Simulation summary

trigonal CoCu3In6 (P3m1, No. 156)
functional: DFT (PBEsol)
E_form: 0.01 eV per atom

hexagonal Sc2ZrO (P63/mmc, No. 194)
functional: DFT (LDA)
remark: doubtful: it includes the strain energy of another functional's geometry
E_form: -1.69 eV per atom

orthorhombic In2Al3Sb5 (Imm2, No. 44)
functional: DFT (PBEsol)
E_form: -0.10 eV per atom

tetragonal MnCu4S5 (I-4, No. 82)
functional: hybrid DFT (HSE06)
remark: doubtful: it includes the strain energy of another functional's geometry
E_form: -0.23 eV per atom

orthorhombic Cr3CN (Cmcm, No. 63)
functional: DFT (PBEsol)
E_form: -0.39 eV per atom

monoclinic Na2LaYTe2S2 (P2/m, No. 10)
functional: PET-OMat-S (machine-learned potential)
E_form: -1.55 eV per atom

tetragonal SrTe3 (P-421m, No. 113)
functional: hybrid DFT (HSE06)
E_form: -0.90 eV per atom

rhombohedral Zr3Nb3Au2 (R32, No. 155)
functional: DFT (LDA)
remark: doubtful: it includes the strain energy of another functional's geometry
E_form: -0.28 eV per atom